1. HCl/c-TaN(100), clean surface, distorted, coverage 0.65 per nm², reacted: split into Cl (on Ta) and H (on Ta), 1 Cl-H bond opened: vdW-DF2 (remark: the thin slab distorts; the surface is metastable, as it has a lower form) shortest Cl-Ta bond length between adsorbate and surface 2.43 Å